According to rev-vdW-DF2, the band of the torsion of OH bonded to Si (one mode per cell) at the reacting site before the step O-HfBr3* + H2S → O-HfBr2(SH)* + HBr (earlier: HfBr4 binds at O-H and loses Br as HBr) on α-cristobalite SiO2(101) with 4.9 single silanols per nm² (1.6 nm² cell) (remark: such values missed their lab check in r2SCAN+rVV10) has a harmonic frequency of 475 cm⁻¹.